First-principles data

GGA-PBEsol gives Ni4BP (P4/mmm) (remark: without LO-TO splitting) a highest-frequency Γ mode without LO–TO splitting of 523 cm⁻¹. Experiment gives RuAl (Pm-3m) a bulk modulus of 208 GPa. r²SCAN predicts that B2 RuAl has an incompressibility of 223 GPa. PET-OMAD-S (machine-learned potential) predicts that SnPbGe3Si3 (Pm) ((001) biaxial strain, ε = -1%) has a volume of 24.4 Å3/atom. HSE gives Zn4SeSPo2 (I-4) a calculated band gap of 1.24 eV. r²SCAN predicts that ordered ZnSn0.5Si0.5As2 (I-42m) has a direction-averaged hole mass mh (harmonic mean) of 0.107 m_e. EV93 predicts that BaZnO2 (P3121) has an ε∞ (isotropic average) of 3.970, a directionally averaged long-wavelength refractive index of 1.993 and a ne − no of 0.009. DSH gives Na2YBiTe4 (P2/m) ((100) biaxial strain, ε = +2%) a calculated minimum direct band gap of 2.146 eV. AM05 gives LaCuO3 (R-3c) (under uniaxial strain of -1.2% in the [0001] direction) a D(E) averaged from about 0.2 eV below to about 0.2 eV above EF of 0.272 states/eV per atom.